Computed values

| Formula | Space group | System | Functional | Elastic strain energy [meV atom⁻¹] | avg. in-plane stress (+ = tension) [GPa] |
|---|---|---|---|---|---|
| lead cadmium selenide (Pb6CdSe7) | I4/mmm | under biaxial strain of +0.5% in the (110) plane | GFN1-xTB (tight binding) | 0.913 | 1.062 |